HSE12 predicts that tetragonal CrPt2Pd in P4/mmm has a density of electronic states g(E) within roughly 0.2 eV on either side of the Fermi level of 0.543 states/eV per atom, a spin polarisation of the electronic states near the Fermi level of 54.58 % and a highest spin moment of any atom of 3.633 μB.